First-principles data

Task: estimate the WC result for CsInS<sub>2</sub> (space group R-3m, #166) (remark: doubtful: it includes the strain energy of another functional's geometry).
Answer: heat of formation -1.05 eV/atom

Q: What does r²SCAN give for MoRh3Al2 (space group P4/mmm) (-1.5% uniaxial strain along [001])?
A: The volume per atom is 13.5 Å3/atom.

Q: What does MACE-MPA-0 (machine-learned potential) give for FeZn<sub>3</sub>Zr<sub>2</sub> (space group P6<sub>3</sub>/mmc, #194)?
A: The K<sub>0</sub> is 114 GPa.

Q: What does MS0 give for InLaPt<sub>4</sub> (space group Cmmm, #65)?
A: The heat of formation is -0.85 eV/atom.

Q: What does r²SCAN give for CsCuO (space group I4/mmm)?
A: The C<sub>33</sub> is 51.59 GPa, the C<sub>44</sub> is 5.04 GPa, the VRH Poisson's ratio is 0.344, the longitudinal wave speed c<sub>L</sub> in a polycrystal is 2.895 km/s, the polycrystalline shear wave velocity is 1.413 km/s and the Debye temperature derived from elastic moduli is 162.8 K.

Task: estimate the HSE06+D3 result for C<sub>4</sub>H<sub>5</sub>NO<sub>3</sub> (space group P2<sub>1</sub>2<sub>1</sub>2<sub>1</sub>, #19).
Answer: d<sub>max</sub> from H to its first coordination shell 1.091 Å

Task: estimate the r²SCAN result for Co<sub>2</sub>Fe<sub>5</sub>Ni (space group R3m, #160) (+3.6% biaxial strain parallel to (0001), zero out-of-plane strain).
Answer: magnetic moment per atom 2.38 μ_B/atom

Q: What does LDA give for Nb<sub>3</sub>Pt<sub>2</sub> (space group P6<sub>3</sub>/mmc, #194)?
A: The average DOS within approximately ±0.2 eV of the Fermi level is 0.933 states/eV per atom.

Q: What does GGA-PBEsol give for Ge<sub>2</sub>NbW<sub>2</sub> (space group P4/mbm, #127)?
A: The K<sub>0</sub> is 217 GPa.

Task: estimate the r²SCAN result for Co<sub>8</sub>GaIn<sub>5</sub>Ru<sub>2</sub> (space group I4/mmm, #139).
Answer: a-axis lattice constant 4.306 Å, unit-cell parameter c 24.53 Å, ρ 9.620 g/cm^3 and mean nearest-neighbour (NN) spacing 2.602 Å

Task: estimate the GGA-PBEsol result for AgAuInPd (space group F-43m, #216).
Answer: volume per atom 17.0 Å3/atom

Q: What does r²SCAN give for Pb3Cd2Se2Te3 (space group Immm)?
A: The hole effective mass (harmonic mean over directions) is 0.336 mₑ.

Q: What does DD-PBE0 give for NaAlSe2 (space group I-42d) (-1.6% uniaxial strain along [110])?
A: The computed E<sub>g</sub> (direct) is 4.282 eV.

Q: What does MVS give for C<sub>4</sub>LuMn<sub>4</sub>Sc (space group F222, #22) (ε<sub>biax</sub> = +1.2% in the (001) plane)?
A: The computed energy gap is 0.00 eV.

Q: What does GW (G₀W₀@r2SCAN) give for Zn2CdSe3 (space group Cmc21)?
A: The computed energy gap is 2.16 eV.

Task: estimate the MACE-MPA-0 (machine-learned potential) result for RhSnTe (space group P2<sub>1</sub>/c, #14) (ε<sub>biax</sub> = -3% in the (010) plane).
Answer: energy difference ΔE with respect to the unstrained lattice 20.18 meV atom⁻¹ and ⟨σ<sub>∥</sub>⟩ (tension positive) -4.905 GPa